First-principles data

According to DFT-PBEsol, NaZnPbSb in F-43m has a bulk modulus of 37 GPa.

According to hybrid DFT (HSE06), Ti4NbW3Cu4 in P-1 (at 5 GPa) has a computed bandgap of 0.0 eV.

According to DFT (r2SCAN), Pb2AlBiO6 in I4/m has a formation energy from the elements of -1.6 eV/atom.

At the DFT (r2SCAN) level, YGaSnSi in P4/mmm (+2% (110) biaxial strain) shows a mean density of states in a window of roughly ±0.2 eV centred on E_F of 0.383 states/eV per atom, a strain energy of 6.861 meV per atom and a ⟨σ_∥⟩ (tension positive) of 2.545 GPa.